DFT results

1. Y + Re system (two neutral atoms in free space), positive sign corresponds to δ+ on Re, lowest electronic state obtained: scalar-relativistic r²SCAN dipole moment at R = 0.35 Å -1.90 D, dipole moment at R = 0.4 Å -2.94 D, dipole moment at R = 0.45 Å -3.69 D, dipole moment at R = 0.5 Å 0.12 D, dipole moment at R = 0.6 Å 2.35 D, dipole moment at R = 0.7 Å 1.56 D
2. SiF3O⁻ formation through loss of neutral SiF3 in DEA to gaseous (SiF3)2O, parent molecule: hexafluorodisiloxane: ωB97M-V//ωB97X-D3(BJ) (remark: not checked against measurements) thermodynamic threshold energy at 0 K 2.04 eV